With r2SCAN, we obtain for an ordered alloy with In on 1 of 2 Ga sites in GaN (P63mc) (wurtzite structure, neutral GaInN2 cell of symmetry P3m1, In fills whole (0001) planes, in shear on (10-10) along [-12-10], other stresses relaxed) a distance between the Ga-N neighbours that the load stretches most (at 0% shear strain) of 2.029 Å, a distance between the Ga-N neighbours that the load stretches most (at 1.4% shear strain) of 2.035 Å, a distance between the Ga-N neighbours that the load stretches most (at 3.5% shear strain) of 2.044 Å, a distance between the Ga-N neighbours that the load stretches most (at 7% shear strain) of 2.061 Å, a distance between the Ga-N neighbours that the load stretches most (at 10.5% shear strain) of 2.077 Å and a distance between the Ga-N neighbours that the load stretches most (at 14% shear strain) of 2.091 Å.